{"compound": "F-43m GaSb containing 2.7×10²⁰ cm⁻³ of C_Ga defects (1.56% of Ga sites)", "system": "periodic array of neutral dopants, at the undoped r2SCAN+rVV10 lattice, no spin-orbit coupling", "method": "LAK on r2SCAN geometries", "remark": "not checked against measurements", "theoretical average in-gap impurity band energy relative to the VBM [eV]": 0.48, "theoretical offset from the valence band maximum to the bottom of the in-gap dopant band [eV]": 0.00, "theoretical upper edge of the dopant-induced band in the gap with respect to the valence-band maximum [eV]": 0.61, "fractional occupancy f of the in-gap impurity band [%]": 51, "C character of the in-gap impurity band [%]": 12, "contribution of the atoms neighboring C to the in-gap impurity band [%]": 37}
{"compound": "F-43m BAs containing 5.7×10²⁰ cm⁻³ of Cd_B defects (1.56% of B sites)", "system": "periodic array of neutral dopants, at the undoped r2SCAN lattice, no spin-orbit coupling", "method": "HSE06 on r2SCAN geometries", "remark": "not checked against measurements; its carriers are neither clearly free nor bound; the valence band edge is ill-defined", "theoretical average in-gap impurity band energy relative to the VBM [eV]": 0.10, "theoretical offset from the valence band maximum to the bottom of the in-gap dopant band [eV]": -0.14, "theoretical upper edge of the dopant-induced band in the gap with respect to the valence-band maximum [eV]": 0.32, "fractional occupancy f of the in-gap impurity band [%]": 81, "Cd character of the in-gap impurity band [%]": 11, "contribution of the atoms neighboring Cd to the in-gap impurity band [%]": 25}
{"compound": "F-43m SiGe containing 7.3×10²⁰ cm⁻³ of Se_Si defects (3.12% of Si sites)", "system": "ordered alloy, periodic array of neutral dopants, at the undoped r2SCAN lattice, site symmetry -43m, no spin-orbit coupling", "method": "LAK on r2SCAN geometries", "remark": "not checked against measurements; its carriers are neither clearly free nor bound", "theoretical average in-gap impurity band energy relative to the VBM [eV]": 0.99, "theoretical offset from the valence band maximum to the bottom of the in-gap dopant band [eV]": 0.53, "theoretical upper edge of the dopant-induced band in the gap with respect to the valence-band maximum [eV]": 1.15, "fractional occupancy f of the in-gap impurity band [%]": 96, "Se character of the in-gap impurity band [%]": 13, "contribution of the atoms neighboring Se to the in-gap impurity band [%]": 45}
{"compound": "InAs (F-43m) at 6.25% Cl occupancy of the As site (1.1×10²¹ Cl atoms per cm³)", "system": "periodic array of neutral dopants, at the undoped r2SCAN+rVV10 lattice, site symmetry mm2, no spin-orbit coupling", "method": "LAK on r2SCAN geometries", "remark": "not checked against measurements; the host is distorted throughout the cell", "theoretical average in-gap impurity band energy relative to the VBM [eV]": 0.10, "theoretical offset from the valence band maximum to the bottom of the in-gap dopant band [eV]": -0.12, "theoretical upper edge of the dopant-induced band in the gap with respect to the valence-band maximum [eV]": 0.19, "fractional occupancy f of the in-gap impurity band [%]": 100, "Cl character of the in-gap impurity band [%]": 7, "contribution of the atoms neighboring Cl to the in-gap impurity band [%]": 33}
{"compound": "Sb-substituted R3m InGaZnO4 (Ga-site fraction 6.25%, dopant density 7.7×10²⁰ cm⁻³)", "system": "crystal with Ga and Zn in separate layers, periodic array of neutral dopants, at the undoped r2SCAN lattice, site symmetry 3m, no spin-orbit coupling", "method": "LAK on r2SCAN geometries", "remark": "not checked against measurements; another form is close in energy, and other methods may prefer it", "theoretical average in-gap impurity band energy relative to the VBM [eV]": 1.71, "theoretical offset from the valence band maximum to the bottom of the in-gap dopant band [eV]": 1.39, "theoretical upper edge of the dopant-induced band in the gap with respect to the valence-band maximum [eV]": 1.78, "fractional occupancy f of the in-gap impurity band [%]": 100, "Sb character of the in-gap impurity band [%]": 30, "contribution of the atoms neighboring Sb to the in-gap impurity band [%]": 44}
{"compound": "β-Ga2O3:Bi (C2/m) with [Bi] = 3.2×10²¹ cm⁻³ (8.33% of the Ga sites)", "system": "periodic array of neutral dopants, site beside 6 O, at the undoped r2SCAN lattice, no spin-orbit coupling", "method": "TASK on r2SCAN geometries", "remark": "not checked against measurements", "theoretical average in-gap impurity band energy relative to the VBM [eV]": 1.42, "theoretical offset from the valence band maximum to the bottom of the in-gap dopant band [eV]": 1.04, "theoretical upper edge of the dopant-induced band in the gap with respect to the valence-band maximum [eV]": 1.56, "fractional occupancy f of the in-gap impurity band [%]": 100, "Bi character of the in-gap impurity band [%]": 27, "contribution of the atoms neighboring Bi to the in-gap impurity band [%]": 61}
{"compound": "AlN (P63mc) with Bi on 2.78% of the N sites (1.3×10²¹ cm⁻³)", "system": "periodic array of neutral dopants, at the undoped r2SCAN lattice, no spin-orbit coupling", "method": "TASK on r2SCAN geometries", "remark": "not checked against measurements", "theoretical average in-gap impurity band energy relative to the VBM [eV]": 2.06, "theoretical offset from the valence band maximum to the bottom of the in-gap dopant band [eV]": 1.81, "theoretical upper edge of the dopant-induced band in the gap with respect to the valence-band maximum [eV]": 2.46, "fractional occupancy f of the in-gap impurity band [%]": 100, "Bi character of the in-gap impurity band [%]": 46, "contribution of the atoms neighboring Bi to the in-gap impurity band [%]": 13}
{"compound": "F-43m GaSb containing 5.5×10²⁰ cm⁻³ of N_Sb defects (3.12% of Sb sites)", "system": "periodic array of neutral dopants, at the undoped r2SCAN+rVV10 lattice, no spin-orbit coupling", "method": "TASK on r2SCAN geometries", "remark": "not checked against measurements", "theoretical average in-gap impurity band energy relative to the VBM [eV]": 0.85, "theoretical offset from the valence band maximum to the bottom of the in-gap dopant band [eV]": 0.04, "theoretical upper edge of the dopant-induced band in the gap with respect to the valence-band maximum [eV]": 1.09, "fractional occupancy f of the in-gap impurity band [%]": 1, "N character of the in-gap impurity band [%]": 7, "contribution of the atoms neighboring N to the in-gap impurity band [%]": 22}
{"compound": "Ia-3 phase of In2O3 with bismuth incorporated at 3.12% of its indium sites (9.5×10²⁰ dopants per cm³)", "system": "periodic array of neutral dopants, site beside 6 O, at the undoped r2SCAN lattice, site symmetry -3, no spin-orbit coupling", "method": "HSE06 on r2SCAN geometries", "remark": "not checked against measurements; another form is close in energy, and other methods may prefer it", "theoretical average in-gap impurity band energy relative to the VBM [eV]": 1.23, "theoretical offset from the valence band maximum to the bottom of the in-gap dopant band [eV]": 1.04, "theoretical upper edge of the dopant-induced band in the gap with respect to the valence-band maximum [eV]": 1.24, "fractional occupancy f of the in-gap impurity band [%]": 100, "Bi character of the in-gap impurity band [%]": 27, "contribution of the atoms neighboring Bi to the in-gap impurity band [%]": 59}
{"compound": "Ge (Fd-3m) substitutionally doped with 1.4×10²¹ cm⁻³ S (3.12 at.%)", "system": "periodic array of neutral dopants, at the undoped r2SCAN lattice, no spin-orbit coupling, conduction band edge taken at L", "method": "HSE06 on r2SCAN geometries", "remark": "not checked against measurements; its carriers are neither clearly free nor bound", "theoretical average in-gap impurity band energy relative to the VBM [eV]": 0.79, "theoretical offset from the valence band maximum to the bottom of the in-gap dopant band [eV]": 0.04, "theoretical upper edge of the dopant-induced band in the gap with respect to the valence-band maximum [eV]": 1.07, "fractional occupancy f of the in-gap impurity band [%]": 100, "S character of the in-gap impurity band [%]": 11, "contribution of the atoms neighboring S to the in-gap impurity band [%]": 38}
{"compound": "GaN in the P63mc structure containing 6.1×10²⁰ fluorine impurities per cubic centimeter on 1.39% of the nitrogen lattice positions", "system": "periodic array of neutral dopants, at the undoped r2SCAN lattice, site symmetry m, no spin-orbit coupling", "method": "r2SCAN", "remark": "not checked against measurements; another form is close in energy, and other methods may prefer it", "theoretical average in-gap impurity band energy relative to the VBM [eV]": 1.30, "theoretical offset from the valence band maximum to the bottom of the in-gap dopant band [eV]": 1.14, "theoretical upper edge of the dopant-induced band in the gap with respect to the valence-band maximum [eV]": 1.34, "fractional occupancy f of the in-gap impurity band [%]": 100, "F character of the in-gap impurity band [%]": 8, "contribution of the atoms neighboring F to the in-gap impurity band [%]": 41}
{"compound": "heavily arsenic-doped GaN (P63mc, 2.78% of the nitrogen replaced, 1.2×10²¹ dopant atoms/cm³)", "system": "periodic array of neutral dopants, at the undoped r2SCAN lattice, no spin-orbit coupling", "method": "r2SCAN", "remark": "not checked against measurements; the valence band edge is ill-defined", "theoretical average in-gap impurity band energy relative to the VBM [eV]": 0.25, "theoretical offset from the valence band maximum to the bottom of the in-gap dopant band [eV]": 0.04, "theoretical upper edge of the dopant-induced band in the gap with respect to the valence-band maximum [eV]": 0.54, "fractional occupancy f of the in-gap impurity band [%]": 100, "As character of the in-gap impurity band [%]": 22, "contribution of the atoms neighboring As to the in-gap impurity band [%]": 16}
{"compound": "0.781 at.% O-substituted Ge (Fd-3m, impurity density 3.4×10²⁰ cm⁻³)", "system": "periodic array of neutral dopants, at the undoped r2SCAN lattice, site symmetry mm2, no spin-orbit coupling, conduction band edge taken at L", "method": "LAK on r2SCAN geometries", "remark": "not checked against measurements; another form is close in energy, and other methods may prefer it; its carriers are neither clearly free nor bound", "theoretical average in-gap impurity band energy relative to the VBM [eV]": 0.32, "theoretical offset from the valence band maximum to the bottom of the in-gap dopant band [eV]": 0.10, "theoretical upper edge of the dopant-induced band in the gap with respect to the valence-band maximum [eV]": 0.56, "fractional occupancy f of the in-gap impurity band [%]": 1, "O character of the in-gap impurity band [%]": 3, "contribution of the atoms neighboring O to the in-gap impurity band [%]": 39}